Crystal & Space group & System & Functional & Remark & Result \\
\hline
monoclinic WNb$_{5}$ & C2/m & - & HSE12s & - & calculated band gap E$_{g}$ 0.00 eV \\
W2CuGa & Pmmm & - & r2SCAN & without LO-TO splitting & ω$_{max}$(Γ) 242 cm⁻¹ \\
cubic ZrNi$_{4}$Ag & F$\bar{4}$3m & biaxially strained by -1.2% in the (001) plane & HSE06 & - & calculated band gap E$_{g}$ 0.00 eV \\
Ti2VCu & P42/mmc & on the lattice of Ti2VAu & PBEsol & - & lowest q = 0 optical phonon frequency ν$_{opt}$ (minus sign if imaginary) 130.6 cm⁻¹ \\
tetragonal Nb$_{3}$Mo & P4/mmm & - & HSE06 & - & density of states N(E) averaged over approximately E$_{F}$ ± 0.4 eV 0.988 states/eV per atom \\
In3GaAlN5 & R3m & +3% biaxial strain in the (10-10) plane & LDA & - & V/N 13.8 A^3/atom \\
rhombohedral SnGeSTe & R3m & biaxially strained by +0.8% in the (0001) plane & PBEsol & - & strain perpendicular to the (0001) plane -0.864 % \\
Pt3Ag2 & C2/m & - & PET-MAD-S 1.6 (machine-learned potential) & - & V/N 16.0 A^3/atom \\